DFT results

DFT-r2SCAN gives Pt substituting for Ge in Fe3Ge [Pm-3m] (1 in 8) a DOS near EF (about ±0.4 eV) of 0.540 states/eV per atom, a spin polarization near the Fermi level of -19.42 %, a total magnetization of the cell of 61.4 μB and a largest atomic spin magnetic moment of 2.735 μB.
HSEsol predicts that Hf2TiN3 [P21/m] has a DOS near EF (about ±0.4 eV) of 0.296 states/eV per atom.